DFT results

## MgCd4Se5, (010) film, about 9 Å thick ({110} on the underlying cubic axes), with Te for the outermost Se
DFT-r2SCAN results
IP: 5.52 eV

## BaCdO2(001) surface (Pnma), film thickness 6.0 Å
DFT-PBEsol results
IP: 5.39 eV